First-principles data

We ran r2SCAN meta-GGA on an In atom (bonded to 6 O; 3.64 Å from the defect) at an O vacancy holding one H (charge +1; as H on metal; the missing O was bonded to 2 In and 2 Zn; nearest metals Zn at 1.9 Å, In at 2.1 Å, Zn at 2.6 Å, In at 3.0 Å and In at 3.6 Å) in amorphous In-Zn oxide (In:Zn = 1:1) (remark: such values missed their lab check, which had only other elements; a learned potential made the glass) and found that its indium-115 quadrupolar coupling C_Q is 58 MHz and its ηQ is 0.75.
We ran r2SCAN meta-GGA on rhodium hopping between interstitial positions in trigonal tantalum hemicarbide in P-3m1 (remark: not checked against measurements) and found that its in-plane migration barrier, (001) plane is 3.32 eV, its upper bound on the 3D migration barrier is 3.94 eV and its formation energy of the highest transition state for Rh migration, referenced to bulk Rh is 8.57 eV.
When an O atom (bonded to 2 In and 2 Zn; 3.25 Å from the defect) at an O vacancy (charge +2; the missing O was bonded to 2 In and 2 Zn; nearest metals Zn at 2.3 Å, In at 2.4 Å, In at 2.4 Å, Zn at 2.7 Å and In at 3.8 Å) in amorphous indium zinc oxide with an atomic In:Zn ratio of 5:1 is calculated with LAK on r2SCAN geometries (remark: such values missed their lab check; a learned potential made the glass), the NQCC C_Q for ¹⁷O is 1.25 MHz.
When an O atom (bonded to 4 Zn; 3.11 Å from the defect) at interstitial H (charge -1; as H on metal; nearest metals Zn at 1.6 Å, Zn at 1.8 Å, Zn at 2.7 Å, Zn at 3.0 Å and Ga at 3.1 Å) in amorphous In-Ga-Zn oxide (In:Ga:Zn = 1:1:4) is calculated with HSE06 on r2SCAN geometries (remark: such values missed their lab check; a learned potential made the glass; usually not the lowest form at this charge), the NQCC C_Q for ¹⁷O is -2.82 MHz.
We ran HSE06 hybrid DFT on a Mg_Zn-V_In pair in monoclinic IGZO in P2/m (ordered cation arrangement, at the In site with 6 O nearest neighbours, mean distance 2.19 Å, net magnetization 1 μB in charge state 0 and 2 μB in charge state -1, metastable structure in charge state 0) (remark: the same atoms are lower as another defect; may be a broken-symmetry spin state; the pair isn't bound at some charges; depends on the cell's size; such values missed their lab check) and found that its effective phonon energy ħΩ in charge state 0, along the 0/-1 configuration coordinate is 21 meV, its lattice relaxation energy in charge state -1, starting from the relaxed structure of charge state 0 is 0.71 eV, its HR factor, q = -1, starting at the q = 0 geometry is 21, its effective phonon energy ħΩ in charge state -1, along the 0/-1 configuration coordinate is 27 meV and its emission linewidth at 0 K for electron capture by the 0 charge state is 0.42 eV.
We ran PBEsol on HSE06 geometries on the Co_La defect in hexagonal lanthanum oxide in P-3m1 (charge +1, spin 5/2, about C3v symmetry, nucleus: Co with 4 O at 1.79 to 1.84 Å, part of the defect and with the most spin) (remark: not checked against measurements) and found that its ⁵⁹Co NQCC is 66.8 MHz.
When Al substitution for Hf at the (-111) twin boundary in m-HfO2 (defect charge -1, 1 atom per 1.32 nm² of GB plane) is calculated with r2SCAN meta-GGA (remark: not checked against measurements; no finite-size charge correction; the two grains differ in potential), the lowest segregation energy, referenced to a substitutional site in bulk HfO2 (negative values favour segregation) is -0.60 eV.
We ran RPBE ΔSCF on r2SCAN+rVV10 geometries on an O atom (bonded to C and Hf, and to Mo of the surface; one of 3 alike) of intact adsorbed Hf(OiPr)4 on clean (110) surface of molybdenum (adsorption density 0.65 nm⁻²) (remark: its lab check passed, but had no case like this) and found that its binding energy of the O 1s photoemission line (zero at the Fermi level, calibrated using one measured line) is 531.33 eV.